Simulation summary

crystal & space group & functional & remark & result \\
\hline
Mg5VO6 & P4/mmm & r2SCAN+U & - & mass per unit volume 3.93 g/cc; signed distance to the hull of all other phases (positive above) 8 meV atom⁻¹ \\
Sr2LaScO5 & P-421m & r2SCAN & - & calculated band gap 4.06 eV \\
orthorhombic CoFe3Y4B4 & Pmm2, #25 & r2SCAN & the magnetic order is undecided & largest site-resolved magnetic moment 2.48 Bohr magnetons; Js 0.03 T; spin polarization ratio at the Fermi energy (absolute value) 36 %; FM stabilisation energy against the most favourable competing order -101 meV per magnetic atom \\
triclinic In3C2F & P-1, #2 & r2SCAN & - & mass per unit volume 5.56 g/cc; cohesive energy (E_coh) 4.48 eV atom⁻¹; DOS at the Fermi level 0.18 per eV per atom \\